Simulation summary

| formula | symmetry | theory | enthalpy of formation [eV atom⁻¹] |
|---|---|---|---|
| Sr2PdPt | P21/m | DFT-r2SCAN | -0.7 |